We ran PET-MAD-S 1.6 (machine-learned potential) on indium gallium aluminum nitride (InGaAlN<sub>3</sub>) (space group Imm2) and found that its heat of formation is -0.4 eV atom⁻¹.
When MoReSe4 (space group P-6m2) (at 3 GPa) is calculated with PBE+rVV10L, the calculated VBM–CBM gap is 0.0 eV.
When C<sub>3</sub>Si<sub>2</sub>Zr<sub>5</sub> (space group R-3m) (at 6 gigapascals) is calculated with DFT-r2SCAN (remark: doubtful: the average over energy may be far from the value at the Fermi level itself, and can even change the other way), the electronic DOS in a window of about ±0.2 eV centered on the Fermi energy is 0.300 states/eV per atom.
When NbSi4C5 (space group I-4m2) is calculated with GFN1-xTB (tight binding), the atomic volume is 12 Å³/atom.